DFT results

Compound; Space group; System; Method; Remark; Result
orthorhombic BiF3 (bismuth fluoride); Pnma; (100) slab, t_film = 6.5 Å; vdW-DF3-opt1; -; electron affinity 3.21 eV
trigonal SnVMo2S8; P3m1; Sb_Mo (site 1 of 2), 1-in-6 replacement; r2SCAN+rVV10; -; "a-axis lattice constant 3.342 Å; c 24.43 Å; average nearest-neighbor distance at the 6-coordinate dopant site 2.625 Å; lattice volume change on a per-atom basis 3.135 %"
beta-germanium(IV) nitride; -; Re_Ge, 1-in-18 replacement; r²SCAN; doubtful: two programs disagree under PBEsol; highest spin magnetic moment among all atomic sites 0.454 μB
Sr5CaSSe3Te2; Cm; -; HSE; -; average volume per atom 31.8 Å³ per atom